Q: What does rev-vdW-DF2 give for *C₂H₄ → *CH₂CH + *H over Ru(101̄5)?
A: The r(C···H) of the scissile bond in the transition structure is 1.68 Å, the imaginary frequency of the transition state (magnitude, rigid slab) is 813 cm-1, the net Bader charge on the adsorbate in the activated complex is -0.35 e and the zero-point energy correction to the forward activation energy is -0.14 eV.

Task: estimate the r2SCAN result for a Zn atom (bonded to 4 O; 2.56 Å from the defect) at interstitial H (charge +1; as a hydroxyl; nearest metals Zn at 2.4 Å, In at 2.5 Å, Ga at 2.5 Å, Ga at 2.5 Å and Zn at 2.6 Å) in In-Ga-Zn oxide (amorphous, 2:1:2 metal atomic ratio) (remark: such values missed their lab check; a learned potential made the glass).
Answer: ⁶⁷Zn quadrupole coupling C_Q (eQV_zz/h) -20.6 MHz and asymmetry parameter of the nuclear quadrupole interaction 0.77